Simulation summary

Rh2Pt4In7Sn [Pm] by r2SCAN -> average distance d_avg from Sn to the 6 nearest atoms 2.816 angstrom, average distance d_avg from In to the 6 nearest atoms 2.806 angstrom
Ti₂SnS₂SeTe₃ [P1, #1] by r2SCAN+D3(BJ) -> average distance d_avg from Sn to the 6 nearest atoms 2.801 angstrom
Zr4TiSn3O16 [Pmm2] by HSE06 -> average distance d_avg from Sn to the 6 nearest atoms 2.072 angstrom
PbCdSn₃Te₅ [Cm, #8] by r2SCAN -> average distance d_avg from Sn to the 6 nearest atoms 3.183 angstrom, average distance d_avg from Cd to the 6 nearest atoms 3.113 angstrom
Zn₂ZrSn₃O₁₀ [Cm, #8] by HSE06 -> average distance d_avg from Sn to the 6 nearest atoms 2.068 angstrom